Computed values

r2SCAN+U predicts that Ca4Ni3V(P2O7)4 (space group P1) has a shear modulus G of 49 GPa and a tensile modulus of 122 GPa.